DFT results

According to DFT (r2SCAN), an O atom (bonded to 2 In and 2 Zn; 2.73 Å from the defect) at an O vacancy holding one H (charge +1; as H on metal; the missing O was bonded to 2 In and 1 Zn; nearest metals Zn at 1.8 Å, In at 2.1 Å, In at 2.6 Å, In at 3.7 Å and Zn at 3.8 Å) in a-InZnO (In:Zn = 2:1) (remark: not checked against measurements; a learned potential made the glass; includes a lasting rearrangement of the glass; without the cell's charged background, about 0.2 eV higher per unit of positive charge; with the core hole its sign may differ) has an initial-state O 1s binding-energy shift (relative to its element's mean in the defect-free film) of -0.13 eV and an initial-state O 1s binding-energy shift (relative to the same atom without the defect) of 0.07 eV.
According to hybrid DFT (HSE06), C_O+H near the a-SiO2/a-InGaZnO4 interface (model 2) (at a depth of 6.6 Å in amorphous InGaZnO4 from interface 1) (remark: one site in one model; the glass itself may hold the carrier; the passivant doesn't stay bonded at the defect; includes a wider rearrangement of the stack; an unsure charge correction; its depth differs with its charge; this method missed its lab check) has a transition level above valence band of amorphous InGaZnO4 (+7/-1) of 2.61 eV.
According to hybrid DFT (HSE06), the Al_{Hf}-Al_{Hf} complex in m-HfO2 (charge -1, spin 1/2, about C1 symmetry, nucleus: Al with 6 O at 1.87 to 2.03 Å, part of the defect, 1.92 Å from the atom with the most spin) (remark: this charge is never the stable one; the isotropic part lacks core polarization) has an isotropic ²⁷Al hyperfine coupling a of -20.6 MHz and an axial ²⁷Al hyperfine coupling b (A∥ = a + 2b) of 1.05 MHz.
According to r²SCAN molecular dynamics, the recoil ejection of Si from the surface of Si(100)-(2×1) with one OH and one H on each dimer, all OH on the same side of the dimer row (0 K, 1.18 nm² cell, one trajectory: Si kicked outward along the normal with 14.11 eV, 4 Si-Si bonds to the surface, 3.26 Å below the topmost atom) has a rise of the Si (at 53.76 fs) of 3.52 Å, a rise of the Si (at 65.36 fs) of 4.04 Å, a rise of the Si (at 77.36 fs) of 4.52 Å, a rise of the Si (at 90.86 fs) of 5.02 Å, a rise of the Si (at 105.86 fs) of 5.53 Å and a rise of the Si (at 120.86 fs) of 6.02 Å.
At the r²SCAN ΔSCF on r²SCAN+rVV10 geometries level, a surface Si atom (bonded to 4 Ni and Si, and to O of the adsorbate; 0.1 Å above the adsorbate-free surface's top heavy atom) beside intact adsorbed HCHO on bare NiSi (010) substrate (Pnma axes, b < a, c) (adsorbate coverage of 0.89 per nm²) (remark: its lab check passed, but had no case like this; the thin slab distorts; the surface is metastable, as it has a lower form) shows a core-level Si 2p3/2 binding energy (from the Fermi level, calibrated to one measured line) of 99.74 eV, a core-level Si 2p3/2 binding-energy shift (relative to the substrate's own line) of 0.18 eV, an initial-state part of the Si 2p3/2 shift (relative to the substrate's own line) of -0.01 eV and a final-state (screening) part of the Si 2p3/2 shift (relative to the substrate's own line) of 0.19 eV.
At the r²SCAN on HSE06 geometries level, Ta_{Hf} in ordered Hf0.5Zr0.5O2 (Pc) (polar orthorhombic phase, Hf and Zr in alternate (001) planes, charge 0, spin 1/2, about C1 symmetry, nucleus: O with 1 Ta at 2.09 Å, 2 Zr at 2.14 to 2.25 Å and 1 Hf at 2.28 Å, 2.09 Å from the atom with the most spin) shows a quadrupole coupling eQVzz/h of ¹⁷O of -1.68 MHz and a net spin on the atom (in its Voronoi cell) of 0.022 electrons.
At the r²SCAN on HSE06 geometries level, Be on Ga's site next to Mn on Ga's site in wurtzite GaN (P63mc) (charge -1, spin 2, about Cs symmetry, nucleus: N with 1 Be at 1.83 Å, 1 Mn at 1.92 Å and 2 Ga at 1.97 Å, 1.92 Å from the atom with the most spin) (remark: the sign means little, as η is near 1) shows a quadrupole coupling eQVzz/h of ¹⁴N of -1.46 MHz.
At the BEEF-vdW on rev-vdW-DF2 geometries level, an ordered monolayer of the carboxylic acid C12H22O2 (R-COOH → RCOO* + H*, R = undec-10-enyl, H* on a surface anion) on bare rutile SnO2(110) (3.11 molecules per nm², 2 per cell) (remark: this kind of calculation missed its lab check; sensitive to the slab's thickness; such changes were mostly too negative) shows a change in work function on coating (the step in the vacuum level, with no band bending) of -1.59 eV.
According to DFT (r2SCAN), Ir migration by the interstitial mechanism in RuSi (Pm-3m) has a Bader charge of Ir (at the transition state) of -1.39 e, a magnetic moment of Ir (at the transition state) of 0 μB, a relaxation volume (at the transition state) of 30.3 Å³, a shortest Ir-Si distance (at the transition state) of 2.46 Å and a shortest Ir-Ru distance (at the transition state) of 2.68 Å.
At the r²SCAN+rVV10 with HSE06 band edges level, K_{In} in ordered In0.75Al0.25As (P-43m) (alloy with ordered site occupancies, growth conditions best suited to forming the defect, μ_K − μ_K(elemental) = -1.23 eV, μ_In − μ_In(elemental) = -0.61 eV) (remark: not converged with the cell's size; not checked against measurements) shows a formation energy with Fermi level at valence band top (charge 0) of 3.24 eV and a formation energy with Fermi level at valence band top (charge -2) of 4.57 eV.
According to DD-RSH-CAM, vanadium substituting for Mg in ordered Mg0.25Zn0.75Se (P-43m) (ordered alloy) (remark: this method missed its lab check) has a highest stable charge of 1 e and a lowest stable charge of 0.00 e.
According to PBE0-D3(BJ)//ωB97X-D3(BJ), the gas-phase dissociative ionization e⁻ + MnCp(CO)(SMe2) → MnCp(SMe2) + CO⁺ + 2 e⁻ (remark: not checked against measurements) has a thermochemical threshold energy at 0 K of 15.45 eV.
According to rev-vdW-DF2//r²SCAN+rVV10, the reaction Ga(hfac)3* → Ga vacancy + Ga(hfac)3(g) at a top Ga atom (originally bonded to 6 F) on GaF3 (01-12) facet at its site of sixfold coordination (2.01 nm^2 surface supercell) (remark: not checked against measurements; a state may be metastable) has a desorption energy of the etch product of 1.67 eV.
According to RPBE//r²SCAN+rVV10, the reaction N-H* + GeF4 → N-GeF3* + HF (first ligand exchange) on β-Si3N4(0001) with 6.0 NH2 and 6.0 NH per nm² (1.50 nm² cell) (remark: r2SCAN+rVV10 missed its lab check on barriers) has an activation barrier (from the adsorbed state) of 0.85 eV, a transition-state energy (relative to the separated reactants) of 0.39 eV, a reverse barrier (from the adsorbed products) of 0.22 eV and an overall barrier (largest rise from any state to a later one, desorption included) of 0.85 eV.
At the DFT (r2SCAN) level, an O atom (bonded to 4 Zn; 2.73 Å from the defect) at an O vacancy holding two H (charge 0; as two H on metals; the missing O was bonded to 4 Zn; nearest metals Zn at 1.7 Å, Zn at 2.0 Å, Zn at 2.1 Å, Zn at 2.6 Å and In at 3.1 Å) in a-InZnO (In:Zn = 1:5) (remark: not checked against measurements; a learned potential made the glass; with the core hole its sign may differ) shows an initial-state O 1s binding-energy shift (relative to its element's mean in the defect-free film) of 0.20 eV and an initial-state O 1s binding-energy shift (relative to the same atom without the defect) of -0.08 eV.
At the transition-state theory with Eckart tunneling on ωB97M-V//ωB97X-D3(BJ) level, gas-phase Ni(dmap)2 + CH3 ⟶ Ni(CH3N(CH2)CH2CH(CH3)O)(dmap) + CH4 (dmap: 1-dimethylamino-2-propoxide) (remark: not checked against measurements; spin-contaminated) shows a log10 of the rate constant in cm³ molecule⁻¹ s⁻¹ (100 °C, high-pressure limit) of -18.9, a log10 of the rate constant in cm³ molecule⁻¹ s⁻¹ (200 °C, high-pressure limit) of -17.9, a log10 of the rate constant in cm³ molecule⁻¹ s⁻¹ (300 °C, high-pressure limit) of -17.1 and a log10 of the rate constant in cm³ molecule⁻¹ s⁻¹ (400 °C, high-pressure limit) of -16.5.
According to hybrid DFT (HSE06), the Al_{Si}-Al_{Si} complex in 3C-SiC (F-43m) (energetically preferred configuration in each charge state) (remark: not checked against measurements) has a transition level above the valence band top at a hydrostatic volume change of -1.5% (0/-1) of 0.155 eV, a transition level above the valence band top at a hydrostatic volume change of +1.5% (0/-1) of 0.147 eV, a transition level above the valence band top at -2% biaxial strain in the (001) plane in the most favourable orientation (0/-1) of 0.149 eV, a transition level above the valence band top at +2% biaxial strain in the (001) plane in the most favourable orientation (0/-1) of 0.056 eV, a transition level above the valence band top at -1% strain under uniaxial stress along [110] in the most favourable orientation (0/-1) of 0.130 eV and a transition level above the valence band top at +1% strain under uniaxial stress along [110] in the most favourable orientation (0/-1) of 0.131 eV.
At the DFT (r2SCAN) level, Co solute in HfC (Fm-3m) (chemical potentials bounded by the elemental phases or spontaneous vacancy formation, competing compounds not considered) (remark: not checked against measurements) shows an equilibrium activation energy of diffusion as an interstitial, from its most stable site (Hf-rich) of 3.16 eV and an equilibrium activation energy of diffusion as an interstitial, from its most stable site (C-rich) of 3.25 eV.
According to TASK on r²SCAN geometries, cubic BN (F-43m) with Be on 3.12% of the B sites (2.7×10²¹ cm⁻³) (periodic array of neutral dopants, at the undoped r2SCAN lattice, no spin-orbit coupling) (remark: the same calculation in HSE06 missed its lab check) has an optical effective mass (undoped host with as many holes in rigid bands) of 0.693 m_e and a unscreened plasma energy (undoped host with as many holes in rigid bands) of 2.30 eV.
According to r²SCAN+rVV10, the band of the O-H stretch of weakly hydrogen-bonded OH bonded to Si (2 modes per cell) at the reacting site after the step Ta-O-H* + HfCl4 → Ta-O-HfCl3* + HCl (earlier: TaCl5 binds at O-H and loses Cl as HCl, then H2O replaces the grafted group's Cl with OH, releasing HCl (four times)) on Q³ α-cristobalite SiO2(101) surface (4.9 SiOH nm⁻²) (supercell cross-section 1.6 nm²) (remark: such values missed their lab check in r2SCAN+rVV10; the product may have lower forms) has a harmonic wavenumber of the band's lowest mode of 3704 cm-1, a harmonic wavenumber of the band's highest mode of 3735 cm-1, a harmonic wavenumber (as seen by a field normal to the surface) of 3730 cm-1 and a harmonic wavenumber (as seen by a field parallel to the surface) of 3717 cm-1.
According to HISS + transition-state theory with a kT/h prefactor, a regular Si–O bond near the m-HfO2(001)/a-SiO2 interface (0.6 Å into the amorphous SiO2 from interface 1, total charge 0, reaction: Si-O + a free H atom → Si• + H-O) (remark: one path at one site in one model; the bonds that change differ from those named; the path may cross electronic states; not checked against measurements) has a log10 of the zero-point-corrected forward rate per second (at 125 °C) of 4.2, a log10 of the zero-point-corrected forward rate per second (at 400 °C) of 8.0, a log10 of the zero-point-corrected reverse rate per second (at 125 °C) of 10.6 and a log10 of the zero-point-corrected reverse rate per second (at 400 °C) of 11.8.
At the r²SCAN+rVV10 level, wurtzite-structure AlN containing 12.5 at.% gallium and 12.5 at.% yttrium relative to total cations (zero stress, single Al36Ga6Y6N48 SQS, homogeneous polarization switching via the nonpolar h-BN-like phase) (remark: this method missed its lab check; real films switch at far lower fields) shows an intrinsic coercive field from the path's steepest slope (forward) of 29.1 MV/cm and an intrinsic coercive field from the path's steepest slope (backward) of 29.5 MV/cm.
According to DFT (r2SCAN), a Ga atom (bonded to 4 O; 3.46 Å from the defect) at an O vacancy (charge 0; the missing O was bonded to 2 Ga and 1 Zn; nearest metals Ga at 1.6 Å, Zn at 1.7 Å, Ga at 2.8 Å, Zn at 3.0 Å and Ga at 3.2 Å) in a-GaZnO (Ga:Zn = 1:1) (remark: not checked against measurements; a learned potential made the glass; with the core hole its sign may differ) has an initial-state Ga 1s binding-energy shift (relative to its element's mean in the defect-free film) of 0.12 eV and an initial-state Ga 1s binding-energy shift (relative to the same atom without the defect) of -0.11 eV.
At the DFT (r2SCAN) level, Sb_{C} in NbC (Fm-3m) shows a Bader charge of Sb of -0.70 e, a magnetic moment of Sb of 0 μB, a relaxation volume of 20.4 Å³, a shortest Sb-Nb distance of 2.54 Å and a shortest Sb-C distance of 3.19 Å.
According to DFT (r2SCAN), the Mg_{Zr}-N_{O} complex in monoclinic ZrO2 (P21/c) (charge +2, at a 3-fold site of O, C1 symmetry, local vibrational mode: the highest of 2, mainly a stretch of O-N) (remark: its lab check passed, but had no case like this) has a harmonic wavenumber of 1179 cm-1, a harmonic wavenumber (¹⁵N in place of ¹⁴N at the defect's N) of 1159 cm-1 and a harmonic wavenumber (¹⁸O in place of ¹⁶O at an O 1.31 Å from the defect's N) of 1154 cm-1.
At the r²SCAN molecular dynamics level, the recoil ejection of MoCl5 from the surface of Cl-modified monolayer MoS2 (8.6 Cl/nm²) (1.24 eV center-of-mass recoil of MoCl5 along the outward normal, with its Mo atom 1.66 Å below the highest atom and 1 Mo-S bond to the substrate, cell area 1.40 nm², T = 0 K, one trajectory) shows a force pulling the MoCl5 back (at 58.47 fs) of 1.10 eV/Å, a force pulling the MoCl5 back (at 139.15 fs) of 0.63 eV/Å, a force pulling the MoCl5 back (at 253.81 fs) of 0.09 eV/Å, a force pulling the MoCl5 back (at 385.46 fs) of 0.08 eV/Å, a force pulling the MoCl5 back (at 529.84 fs) of -0.08 eV/Å and a force pulling the MoCl5 back (at 665.73 fs) of 0.03 eV/Å.
At the rev-vdW-DF2 level, the band of the wag of NH2 bonded to two Mo (mixed with the twist of NH2 bonded to two Mo; the higher in wavenumber of 2 such; one mode per cell) at the reacting site after the step N2H4 → NH2* + NH2* (N2H4 dissociates at its N-N bond) on pristine Mo(110) slab (supercell cross-section 1.1 nm²) (remark: such values missed their lab check in r2SCAN+rVV10; the product may have lower forms) shows a harmonic wavenumber of 743 cm-1.
According to PBEsol ΔSCF on r²SCAN+rVV10 geometries, a surface Ga atom (bonded to 5 O; 1.7 Å below the adsorbate-free surface's top heavy atom) beside reacted AlEt3 (split into C4H10Al (on Ga and O) and C2H5 (on Ga)) on clean β-Ga2O3(010) slab (adsorbate coverage of 0.73 per nm²) (remark: its lab check passed, but had no case like this; the surface is metastable, as it has a lower form; its calibration, in a metal, may not carry over; other products may be lower) has a core-level Ga 2p3/2 binding energy (from the vacuum level of the adsorbate-free surface, calibrated to one measured line) of 1123.29 eV.
According to DD-PBE0 on HSE06 geometries, Mn_{Ge} in rutile GeO2 (charge -1, spin 2, about D2h symmetry, nucleus: Mn with 6 O at 1.92 to 2.04 Å, part of the defect and with the most spin) has a net spin on the atom (in its Voronoi cell) of 3.726 electrons.
At the r²SCAN+rVV10 level, planar-constrained hexagonal h-GaN with 4.17% of the cations replaced by Zn and 4.17% by Sn (zero pressure, one Ga44Zn2Sn2N48 SQS) shows a volume per cation site of 22.54 Å³ and a c/a ratio of 1.426.
At the r²SCAN molecular dynamics level, one impact of a neutral 35 eV Ar atom on initially bare Cu(111) after adding 9.1 Cl per nm² (normal incidence, impact parameters 0.84 Å to Cl (1.6 Å above the surface) and 0.17 Å to Cu (0.4 Å below), slab at 0 K, depth measured from the topmost host atom, positive inward) (remark: one trajectory, not a mean) shows a kinetic energy of the slab (at 1 fs) of 0.00 eV, a kinetic energy of the slab (at 6 fs) of 0.00 eV, a kinetic energy of the slab (at 11 fs) of 0.01 eV, a kinetic energy of the slab (at 16.2 fs) of 0.33 eV, a kinetic energy of the slab (at 22.2 fs) of 4.25 eV and a kinetic energy of the slab (at 29.8 fs) of 13.05 eV.
According to rev-vdW-DF2, Al(CH3)2Cl adsorbed on the (110) face of IrAl terminated by both aluminum and iridium and already bearing 15.6 iridium adatoms per square nanometer (cell cross-section 1.02 nm^2) (remark: a bond is so stretched that an adsorbate may be little more than its pieces; an adsorbed state may be short-lived; it may split as it lands) has a net Bader charge on the adsorbate of 0.70 e, a work function change on adsorption of -0.59 eV and a highest harmonic wavenumber of the adsorbate of 3021 cm-1.